Simulation summary

Compound; Space group; System; Method; Remark; Result
lone Co ad-atom directly on RuAl(110), with no layer in between; -; -; transition-state theory on rev-vdW-DF2; the same calculation in r2SCAN+rVV10 missed its lab check on barriers; "per-path rate constant for hopping in the lowest-barrier direction at 25 °C 6.4 s⁻¹; per-path rate constant for hopping in the lowest-barrier direction at 100 °C 1400 s⁻¹; per-path rate constant for hopping in the lowest-barrier direction at 250 °C 630000 s⁻¹; per-path rate constant for hopping in the lowest-barrier direction at 400 °C 1.9e+07 s⁻¹"
ZrO2:(Gd,Nb) in the polar Pca2₁ phase, on 3.12% and 3.12% of cation sites respectively; -; stress-free, one quasi-random Zr30GdNbO64 cell; HSE06; not checked against measurements; average high-frequency dielectric constant ε_∞ 4.70
the reaction Al(N(CH3)3)* → Al* + N(CH3)3* on Cu(111); -; -; rev-vdW-DF2; this method missed its lab check; intrinsic activation energy of the surface step, from the adsorbed reactant 0.81 eV
AlHMe2 adsorbed on bare Ru(0001); -; coverage 0.99 per nm², intact; r2SCAN+rVV10; "this method missed its lab check; counts from the monomer, though the vapour can be largely dimers; at best metastable, as a reacted form is lower in r2SCAN+rVV10"; adsorption energy (negative if bound) -2.99 eV
Se-site S in free-standing 1T-HfSe2 single layer; -; -; HSE06; "a lower bound, as the guest's own compounds aren't counted; not checked against measurements"; "neutral-state formation energy at Hf-rich chemical potentials, with alpha-phase sulfur as the S source -2.66 eV; neutral-state formation energy at Se-rich chemical potentials, with alpha-phase sulfur as the S source -0.34 eV"
amorphous indium zinc oxide with an atomic In:Zn ratio of 1:1; -; "O atom (neighbours In at 2.06 Å (which has 5 O), In at 2.14 Å (5 O), In at 2.19 Å (6 O); 3.16 Å from the defect) at an O vacancy (charge 0; the missing O was bonded to 3 In and 1 Zn; nearest metals In at 2.0 Å, In at 2.4 Å, Zn at 2.6 Å, In at 2.8 Å and Zn at 3.4 Å)"; r2SCAN ΔSCF; "not checked against measurements; a learned potential made the glass"; ΔE_B(O 1s) with respect to the pristine-film O average -0.49 eV
a-SiO2 with an OH site density of 4.1 sites/nm²; -; "MoO2Cl2 adsorbed on a full inhibitor layer of butyltrihydroxysilane (bound by Si(nBu)(OH)3 + H* → SiC4H11O2* + H2O; 2.8 per nm²), less one molecule per cell,, 1.45 nm² cell, gas at 10 Pa"; transition-state theory on HSE06-D3(BJ)//r2SCAN+rVV10; "not checked against measurements; one patch of a glass that a learned potential made; the slab has a lower form; with estimated vibrations"; log10 of the fractional coverage of physisorbed or chemisorbed intact molecules in equilibrium with the gas at 400 °C, not counting reactions -6.5
H2O/F⁻ ligand exchange in water ([RuF5(H2O)]²⁻ → [RuF6]³⁻); -; -; ωB97M-V/SMD//B3LYP-D4 with 12 explicit outer waters; "this method missed its lab check; the method's mean absolute error on like measurements is 1.8 log units"; "log10 K_assoc at T = 25 °C -4.7; standard-state reaction Gibbs free energy (25 °C) 26.7 kJ/mol"
ZrN; Fm-3m; free-standing 1.19 nm thick (111) film, 9 atomic layers, both faces Zr-terminated; r²SCAN; magnetic here, unlike the bulk, perhaps spuriously; Fermi-level DOS per atom 0.433 states/(eV atom)
polar orthorhombic (Pca21) HfO2 with uncompensated vacancies on 6.25% of the O sites; -; stress-free, Hf32O60 cell; r²SCAN; not checked against measurements; "a-axis lattice parameter 5.248 Å; unit-cell parameter b 5.023 Å; unit-cell parameter c 5.021 Å"
amorphous gallium zinc oxide with an atomic Ga:Zn ratio of 1:1; -; "O atom (bonded to 1 Ga and 2 Zn; 3.14 Å from the defect) at an O vacancy holding one H (charge -1; as H on metal; the missing O was bonded to 2 Ga and 2 Zn; nearest metals Ga at 1.3 Å, Zn at 1.8 Å, Zn at 2.1 Å, Zn at 3.2 Å and Zn at 3.4 Å)"; HSE06 on r2SCAN geometries; "such values missed their lab check; a learned potential made the glass; metals trap two of the electrons, and in HSE06 such forms are almost never as stable as charge +1"; ¹⁷O quadrupole coupling C_Q (eQV_zz/h) 5.04 MHz
CoSi; P213, no. 198; fluorine at the silicon position; r²SCAN; it's magnetic in only some functionals; "defect relaxation volume (216-site supercell) 5.3 Å^3; separation between the defect atom and its nearest Co neighbour 2.07 Å; distance of the F defect atom from the centre of its site 0.35 Å; net atomic charge of the F defect atom from Bader analysis -0.74 e; μ_F of the defect atom (local, > 0 if aligned with the cell moment) 0.14 μ_B"
clean W(110); -; "reaction Si(nPr)(OMe)3 → C6H15O3Si* + H* (by C-H scission; Si(nPr)(OMe)3 = trimethoxy(propyl)silane), 1.13 nm² cell"; r2SCAN+rVV10; this method missed its lab check on barriers; transition-state level, with the zero of energy at the separated reactants -1.93 eV
O vacancy with added N near the interface of amorphous HfO2 on monolayer WSe2; -; 2.0 Å into the amorphous HfO2 from interface 1; HSE06+D3(BJ); "one site in one model; the defect moves or rebonds away from this site; includes a wider rearrangement of the stack; a lower structure may be missing; not checked against measurements"; "passivation reaction energy (negative if exothermic) exchanging atoms with N2 molecules (Fermi level at mid-gap of monolayer WSe2) -0.65 eV; passivation reaction energy (negative if exothermic) from NH3, releasing 3/2 H2 (Fermi level at mid-gap of monolayer WSe2) 0.47 eV"
isolated Ca⁰–As⁰ atom pair; -; lowest electronic state found, relative to the separate atoms; scalar-relativistic r2SCAN; not checked against measurements; "energy relative to the separated atoms at R = 0.2 Å 12005.2 eV; energy relative to the separated atoms at R = 0.25 Å 7316.5 eV; energy relative to the separated atoms at R = 0.3 Å 4746.1 eV; energy relative to the separated atoms at R = 0.35 Å 3258.3 eV; energy relative to the separated atoms at R = 0.4 Å 2340.8 eV; energy relative to the separated atoms at R = 0.45 Å 1691.3 eV"
amorphous In-Ga-Zn oxide (In:Ga:Zn = 1:1:4); -; "Ga atom (with a share of the trapped electrons; neighbours O at 1.84, 1.86 and 1.90 Å; nearest metal Zn at 2.51 Å; 1.63 Å from the defect) at an O vacancy (charge 0; the missing O was bonded to 1 Ga and 2 Zn; nearest metals Zn at 1.5 Å, Ga at 1.6 Å, Zn at 1.8 Å, Zn at 3.4 Å and In at 3.6 Å)"; r²SCAN; "such values missed their lab check; a learned potential made the glass"; "nuclear quadrupole coupling constant C_Q of ⁷¹Ga 14.4 MHz; quadrupolar asymmetry 0.86"
amorphous Al2O3 with 7.2 OH per nm²; -; full inhibitor layer of iodoethane (bound by EtI + H* → C2H5* + HI), 1.11 nm² cell, 4.5 molecules per nm²; HSE06-D3(BJ)//r2SCAN+rVV10; "r2SCAN+rVV10 missed its lab check on layers' densities and losses; one patch of a glass that a learned potential made; the full layer is unfavourable at 200 °C and 100 Pa; the slab has a lower form"; "average ΔE of reaction per molecule 0.33 eV; reaction energy of putting back the most weakly held molecule 0.36 eV"
GaN; -; nitrogen vacancy paired with indium at the gallium position, net spin 1 μB at charge +2 and 0 μB at charge +1; DD-r2SCAN; such barriers missed their lab check, and real ones can be far lower; "ΔE_b for electron capture, q = +2 (classical, from potential energy curves along the configuration coordinate) 1.80 eV; activation barrier for capture of an electron at charge +2, Marcus model 2.19 eV; classical thermal barrier for hole capture from the 1D configuration-coordinate model, starting charge state +1 0.05 eV; Marcus activation energy for hole capture by the defect in charge state +1 0.06 eV"
bare Pt(111); -; one impact of a neutral 6.8 eV Xe atom, incident at 45° from the normal, on a line that passes 0.94 Å from Pt at the top and 1.90 Å from Pt at the top, slab at 0 K, depths below the host's highest atom, negative above it; r2SCAN molecular dynamics; one trajectory, not a mean; "distance from the projectile to the nearest atom at 108.8 fs 2.34 Å; distance from the projectile to the nearest atom at 134.4 fs 2.35 Å; distance from the projectile to the nearest atom at 189 fs 2.94 Å; distance from the projectile to the nearest atom at 241.5 fs 3.28 Å; distance from the projectile to the nearest atom at 293.5 fs 3.88 Å; distance from the projectile to the nearest atom at 345.8 fs 4.74 Å"
Ge(001)-(2×1) slab with the remaining surface sites passivated by hydrogen; -; band of the antisymmetric Si-H stretch of SiH3 bonded to Ge (4 modes per cell) at the reacting site after the step Si2H6(g) → SiH3* + SiH3* (at the two atoms of one dimer (bare Ge and bare Ge)), 2.6 nm² cell; GGA-PBEsol; "not checked against measurements; the product may have lower forms"; absolute IR intensity A per cell (E-field perpendicular to the surface) 12 km/mol
low-density amorphous structure of InGaZnO4 at 4.75 grams per cubic centimetre; -; Zn atom (bonded to 4 O at 1.92 to 2.15 Å), defect-free, quenched sample 7; HSE06 on r2SCAN geometries; "such values missed their lab check; a learned potential made the glass"; QCC C_Q for Zn-67 27.5 MHz
a 5-atom Ag cluster on bare Si(100), with buckled dimers (p(2×2)); -; lowest form found, unreacted with the surface; GGA-PBEsol; "the same calculation in r2SCAN+rVV10 missed its lab check; may include a change of the surface itself"; "E_b/n relative to isolated adatoms (positive = attractive) 0.29 eV; E_(N−1) + E_1 − E_N (adsorbed clusters and isolated adatom) 0.39 eV"
aqueous conversion of [TiCl(OH)4]⁻ (trigonal bipyramidal, singlet) to [TiOCl(OH)2(H2O)2]⁻ (octahedral, singlet); -; balanced by liquid water; r2SCAN-D4/SMD//B3LYP-D4 with no outer waters; not checked against measurements; standard free energy change ΔG° at 25 °C 22.6 kJ/mol
monoclinic HfO2; P21/c, no. 14; hafnium self-interstitial, charge +2, atom: Hf with 7 O at 2.11 to 2.47 Å and 2 Hf at 2.55 to 2.78 Å, part of the defect; HSE06 ΔSCF on r2SCAN geometries; "such values missed their lab check, which had only other elements; the frozen core may make Hf's shifts 10 to 20% too large"; E_B(Hf 4f) − E_B(Hf 4f, perfect crystal) -1.65 eV